With HISS, we obtain for a Ge dangling bond with three O back-bonds plus an added F atom near the interface between GeO$_{2}$ and Ge(111) (a-GeO$_{2}$ side of interface 2, d = 5.9 Å) (remark: one site in one model; shallow levels aren't counted; a lower structure may be missing) a stable charge across the gap of Ge of 0.00 e.